Calculated properties

crystal & system & theory & remark & Hf d-band center (majority spin, in the conduction band) relative to the valence band maximum [eV] & bottom edge of the Hf d level (majority spin) in the CB relative to the VBM [eV] & upper edge of the majority-spin Hf d band in the conduction band, above the VBM [eV] & majority-channel occupation of the conduction-band Hf d level [%] & percentage of the majority-spin Hf d level in the conduction band residing on Hf [%] \\
\hline
GaAs:Hf (F-43m, [Hf] = 1.4×10²¹ cm⁻³, 6.25% of the Ga sublattice) & neutral dopants on a regular lattice, r2SCAN cell of the dopant-free crystal, SOC off & LAK on r2SCAN geometries & not checked against measurements & 2.50 & 2.20 & 2.76 & 0.0 & 36 \\